PBEsol gives a (100)-oriented surface of orthorhombic Cd1 Hg4 S1 Te4 [Imm2] (4.5 Å thick film) a γ$_{surf}$ of 0.2 J/m^2.
mBEEF predicts that a (001)-oriented surface of monoclinic Bi2 Rh1 [P2$_{1}$/c] (9.3 Å thick film) has an electronic DOS in a window of about ±0.2 eV centered on the Fermi energy of 0.606 states/eV per atom.
WC predicts that Al-site Hg in sodalite-type C4A3 (site fraction 1/12) (remark: doubtful: it includes the strain energy of another functional's geometry) has a substitutional energy of 9.0 eV.
GLLB-SC predicts that monoclinic As2 Ca4 Cd1 Mg1 P2 [Cm] has a directionally averaged hole effective mass (harmonic mean) of 0.421 mₑ.
r2SCAN gives a (010)-oriented surface of monoclinic F6 Lu1 Rb3 [C2/m] (13.1 Å thick film) an IP of 6.7 eV.
PBEsol predicts that a neutral Pd-on-Sb antisite (site 2 of 2) in Pd12InSb3 [P4/mmm] (32-atom cell) has an electronic DOS in a window of about ±0.4 eV centered on the Fermi energy of 0.533 states/eV per atom.
N12 predicts that tetragonal Au1 Bi2 Ca1 [I4/mmm] has an electronic DOS in a window of about ±0.2 eV centered on the Fermi energy of 0.534 states/eV per atom.
SG4 predicts that orthorhombic As1 Ba1 Bi1 Ca1 Cd1 [Cmc2$_{1}$] (remark: doubtful: it includes the strain energy of another functional's geometry) has a formation energy from the elements of -0.8 eV per atom.
PBEsol gives a (100)-oriented surface of tetragonal Au1 Cl1 Fr1 I2 [I4/mmm] (8.1 Å thick film) a calculated minimum direct band gap of 1.308 eV.
HSE06 gives a (110)-oriented surface of tetragonal Ag4 In1 Sc5 [P4/mmm] (7.2 Å thick film) an electronic DOS in a window of about ±0.2 eV centered on the Fermi energy of 0.749 states/eV per atom.
SOGGA gives a neutral Ti vacancy defect (site 2 of 3) in monoclinic rubidium hexatitanate [C2/m] (supercell size: 42 atoms) a net spin magnetisation per cell of 4.001 μB and a maximum atom-resolved spin moment of 1.161 μB.
HSE06 predicts that Sn-site Si in orthorhombic Ba5 In2 Sn1 [Fmmm] (site fraction 1/4) has an electronic DOS in a window of about ±0.4 eV centered on the Fermi energy of 0.828 states/eV per atom.